Calculated properties

compound; symmetry; case; theory; remark; result
La₄N₂O (112̄0); #166; 9.1-Å-thick slab; HSE06; -; electron work function 2.56 eV
TiAu₄; #12; bismuth incorporated on the titanium sublattice, 1 of 6 replaced; r2SCAN; -; "a-axis length 9.323 Å; lattice constant b 4.008 Å; unit-cell parameter c 6.612 Å; mean dopant–neighbour distance over the 12 closest atoms 3.002 Å; relative variation of the volume per atom 2.817 %"
InSnBi (112̄0); #156; 6.8-Å-thick slab; HSE06; -; calculated band gap Eg 0.00 eV
RhPt₂ (1 0 1); #141; 7.6-Å-thick slab; HSE06; -; electron work function 5.47 eV
TaPd; #123; -; SevenNet-0 (machine-learned potential); -; volume 16.6 Å³/atom
Mg2Rh5GaB2; P4/mbm; Al substituting for B, 1 in 8; HSE06; -; electronic density of states near the Fermi level (within about 0.4 eV) 0.221 states/eV per atom
InAl₆P₄As₃; #160; silicon incorporated on the phosphorus sublattice (site 3 of 4), 1 of 12 replaced; SevenNet-l3i5+D3(BJ) (machine-learned potential); -; substitution energy E_sub 1.76 eV
SrAl2S4; Cccm; Ge substituting for Al, 1 in 12; r²SCAN+D3(BJ); -; substitution energy E_sub 3.43 eV
AlB2-type ScB₂; -; molybdenum incorporated on the scandium sublattice, 1 of 18 replaced; HSE06; -; substitution energy E_sub 0.10 eV
Ti₄Co₃IrGe₄; #6; -; HSE06; -; "electronic density of states near the Fermi level (within about 0.4 eV) 0.447 states/eV per atom; energy of mixing ΔE_mix (reference states: TiIrGe and TiCoGe, both in space group Pnma) 5.983 meV per atom"
Au₂GeSb; #59; -; rev-vdW-DF2; -; calculated band gap Eg 0.00 eV
CsCO3; R-3c; -; PBEsol; without LO-TO splitting; highest-frequency Γ mode without LO–TO splitting 1428 cm⁻¹
Pt2Si3; P63/mmc; Ti substituting for Si (4-fold site), 1 in 18; HSE06; -; electronic density of states near the Fermi level (within about 0.4 eV) 0.225 states/eV per atom
MgLa₂SiO₆; #87; lithium incorporated on the magnesium sublattice, 1 of 4 replaced; PBEsol; doubtful: the moment doesn't fit the electron count, so bands are partly filled on this k-mesh; "total magnetization of the cell 0.602 μ_B; max. atomic spin moment ms 0.032 μ_B"
Mg₅VO₆ (0 1 0); #12; 13.4-Å-thick slab; HSE06; -; calculated band gap Eg 0.00 eV
CdHg3Se2Te2; R3m; (11-20) surface, 4.5 Å film; HSE12; -; calculated band gap Eg 2.34 eV